First-principles data

Cs₂KUBr₆ (space group No. 225) by r2SCAN+U => occupied U 5f band center relative to the valence band maximum -0.12 eV, 4p orbital population per Br atom (occupied states) 5.5, occupied Br 4p band center relative to the valence band maximum -3.42 eV
K₃PuO₄ (space group No. 65) by r2SCAN+U => 2p orbital population per O atom (occupied states) 4.8, occupied O 2p band center relative to the valence band maximum -2.23 eV
Ni₂PtSi (space group No. 140) by r2SCAN => principal EFG component Vzz at the Ni site -4.74 ×10²¹ V/m², EFG asymmetry parameter η at the Ni site 0.57, modulus of the nickel nuclear quadrupole coupling e²Qq/h 18.6 MHz, frequency of the uppermost Ni NQR line 9.78 MHz, principal EFG component Vzz at the Si site -2.15 ×10²¹ V/m², EFG asymmetry parameter η at the Si site 0.00
HfNi₁₂Zn₂Ga (space group No. 123) by r2SCAN => shear modulus μ 87.4 GPa, Young modulus 228 GPa, Poisson's ratio σ 0.31, ρ_calc 9.83 g/cc, bulk modulus −V(∂P/∂V) 196 GPa, Ranganathan–Ostoja-Starzewski anisotropy index 1.1